First-principles data

[HSE06 ΔSCF on r²SCAN+rVV10 geometries] α-cristobalite SiO2(101) surface with 4.9 single silanol groups per nm², C atom (in C4H13N2Zr; bonded to 3 H and N; C-N 1.44 Å) of the adsorbed product of the step O-Zr(NMe2)3* → O-ZrH(NMe2)2* + MeN=CH2 (earlier: Zr(NMe2)4 binds at O-H and loses NMe2 as HNMe2), adsorbed at an areal density of 0.61/nm² (remark: its lab check passed, but had no case like this; the product may have lower forms): C 1s XPS peak position on a binding-energy scale zeroed at the adsorbate-free surface's vacuum level and calibrated with one measured line = 291.46 eV